First-principles data

InGaZnO4 in the amorphous phase, O atom (neighbours Ga at 1.81 Å (which has 4 O), In at 2.06 Å (6 O), In at 2.10 Å (5 O)), defect-free, quenched sample 8, 1 eV broadening, energy scale calibrated to ZnO's measured peak / r2SCAN with a full core hole (remark: such values missed their lab check; a learned potential made the glass) / E_onset (O K-edge, σ = 0.25 Mb): 531.96 eV / O K-edge XAS intensity-weighted average energy (IWAE, 528–548 eV): 538.78 eV / E_peak (O K-edge XAS, peak 1 of 3): 533.2 eV / O K-edge XAS peak position (peak 2 of 3): 536.3 eV / energy of the 3rd of 3 peaks in the O K-edge XAS spectrum: 538.7 eV